Computed values

tetragonal Mo1 Pt1 W2 (P4/mmm, #123) | PBEsol | DOS within ~0.2 eV of E_F: 0.766 states/eV per atom | mean Fermi speed: 6.294 10⁵ m/s | Voigt–Reuss–Hill shear modulus: 129.5 GPa | aggregate Young's modulus Y (VRH): 341.4 GPa | C11: 406.2 GPa | C12: 267.8 GPa
trigonal Ru1 Zr2 (P-3m1, #164), with the lattice vectors of Ta2Ru | r2SCAN-L | DOS within ~0.2 eV of E_F: 1.099 states/eV per atom
Au3Cu (Pm-3m), +1% biaxial strain in the (110) plane | HSE06 (remark: doubtful: the k-mesh, or the interpolation on it, may be too coarse) | DOS within ~0.2 eV of E_F: 0.278 states/eV per atom | mean Fermi speed: 9.912 10⁵ m/s
hexagonal C2 Si1 Ta1 (P6_3mc, #186) | HSE06 | DOS within ~0.2 eV of E_F: 0.289 states/eV per atom
orthorhombic N2 Nb1 Zr1 (Pmmn, #59) | v2-sregTM | DOS within ~0.2 eV of E_F: 0.416 states/eV per atom
tetragonal Al1 Mg6 Sn1 (P4/mmm, #123) | r2SCAN (remark: doubtful: the k-mesh, or the interpolation on it, may be too coarse) | DOS within ~0.2 eV of E_F: 0.395 states/eV per atom
Ca3Pd2Au (P4/mmm) | PBEsol | DOS within ~0.2 eV of E_F: 0.410 states/eV per atom
orthorhombic Cu1 Ga1 Hf2 (Amm2, #38) | PBEsol | DOS within ~0.2 eV of E_F: 0.897 states/eV per atom | mean Fermi speed: 3.318 10⁵ m/s | Voigt–Reuss–Hill shear modulus: 65.82 GPa | aggregate Young's modulus Y (VRH): 170.2 GPa | Drude plasma energy ħω_p averaged over directions: 4.416 eV | mean ρ_0 × λ over crystal directions: 10.14 10⁻¹⁶ Ω m²